First-principles data

BaScCr2O8 in P-3m1, #164 by r2SCAN+U => interband ε2 at 3 eV 1.8, interband ε2 at 5 eV 4.3